Q: What does PBEsol give for a (010) slab of Mg$_{2}$Pb$_{2}$Se$_{3}$Te [P1] (film thickness 10.4 Å) (remark: doubtful: the cell's symmetry or starting geometry may have kept it from a lower structure)?
A: The theoretical smallest direct gap is 0.817 eV.

Q: What does HISS+SOC give for the (110) surface of AgBiF4 [I41md] (10.8 Å film)?
A: The theoretical smallest direct gap is 4.857 eV.